DFT results

orthorhombic AuCoNa2O4 (Amm2, orthorhombic), (010) facet, 5.4-Å-thick slab
functional: r2SCAN
remark: not the ground state
ionization energy: 4.17 eV

orthorhombic ordered W0.0625Mo0.9375 (Cmmm, orthorhombic), point defect V_Mo^0 (site 1 of 7), periodic cell with 32 atoms
functional: PBEsol+DMFT
largest lasting moment of a d shell in the paramagnet: 0.091 μB
largest instantaneous moment of a d shell: 1.768 μB

orthorhombic IrRh (Pmmn, orthorhombic), (110) facet, 11.0-Å-thick slab
functional: HSE06
work function: 5.33 eV

Ru3CuAl6 (C2)
functional: PBEsol
density of states within about 0.4 eV of the Fermi level: 0.346 states/eV per atom